Simulation summary

| formula | symmetry | case | experiment | functional | remark | result |
|---|---|---|---|---|---|---|
| Ag3Au5 | Cmmm | - | - | r2SCAN | - | shear modulus 26 GPa; Young's modulus 73 GPa |
| ScMgSbTe | P6_3mc, hexagonal | - | - | r2SCAN+rVV10 | - | volume 26.0 Å³ per atom |
| HgCd3S4 | Pmn2_1, orthorhombic | - | - | AMSET without the carriers' screening of phonons (r2SCAN's bands fitted to HSE06's, with spin-orbit coupling) | - | mobility of holes at 600 K by AMSET 5 cm²/(V s); peak power factor with holes at 600 K by AMSET 9.4 μW/(cm K²); Seebeck coefficient with 10¹⁹ holes per cm³ at 600 K by AMSET 479 μV/K; peak figure of merit with holes at 600 K for an assumed lattice 0.41; mobility of holes at 600 K by AMSET along the second-best axis 5 cm²/(V s); rate at which polar phonons scatter holes in the pure crystal at 600 K 296.1 per ps |
| Zr2NiAl3 | R-3m | (10-11) surface | - | r2SCAN | - | surface energy 1.88 J/m² |
| HfZr2Si2 | P4/mbm | - | - | the Boltzmann equation for a metal (r2SCAN, scaled by Ziman's formula, with PBEsol's spin-orbit correction) | - | phonon-limited resistivity at 77 K by Ziman's formula in r2SCAN, with any correction for spin-orbit coupling 5.51 μΩ cm |
| (40-1)-oriented Rb2WO4 surface | C2/m, monoclinic | - | - | r2SCAN+rVV10 | - | surface energy 0.35 J/m² |
| Mg3ZnSe4 | P-43m, cubic | - | - | HSE06 | - | computed least direct gap 3.25 eV |
| SrIr6B4 | P6/mmm, hexagonal | - | - | r2SCAN | - | formation energy -0.38 eV per atom |
| rhodochrosite (MnCO3) | - | - | bulk modulus 114 GPa (rhodochrosite, 300 K) | r2SCAN+U | - | bulk modulus 110 GPa |
| BaZnMoF7 | P2_1/c, monoclinic | - | - | r2SCAN | the magnetic order is undecided | largest atomic moment 1.67 μB; magnetisation 0.00 T; lead of parallel spins over the best other order -1 meV per magnetic atom |
| CaMg5Sb4 | P-3m1, trigonal | - | - | Boltzmann equation in r2SCAN+rVV10 | - | share of the lattice thermal conductivity that is tunnelling between modes at 300 K by the Boltzmann equation in r2SCAN 8.82 %; ratio of the best direction's lattice thermal conductivity to the worst's at 300 K by the Boltzmann equation in r2SCAN 1.04; lattice thermal conductivity in its worst direction at 300 K by the Boltzmann equation in r2SCAN 1.78 W/(m K); mean width of the phonons, as a share of their frequency, at 300 K by the Boltzmann equation in r2SCAN 3.73 %; mean lattice thermal conductivity at 300 K by the Boltzmann equation in r2SCAN 1.81 W/(m K) |
| Ge7Si25 | P1, triclinic | - | - | HSE06 | - | computed band gap 1.08 eV |
| (101)-oriented Zr3Bi surface | I-4, tetragonal | - | - | r2SCAN | - | surface energy 1.34 J/m² |
| HoPdAl | Pnma | - | - | r2SCAN | 4f levels left out | computed band gap 0.00 eV |
| K3Lu(PO4)2 | P-3, trigonal | - | - | r2SCAN0 | - | magnetic moment 0.00 μB per atom |
| MnCoSi4 | I4/m, tetragonal | gap: HSE06 | - | an index that was given by hand | with an index that was given by hand | mask's difference in best focus between two pitches 12.8 nm; thickness for an optical density of 3 at 193 nm 34 nm; contrast of the mask's dense lines 90.4 %; film's refractive index n at 193 nm 1.13; film's extinction coefficient k at 193 nm 3.18 |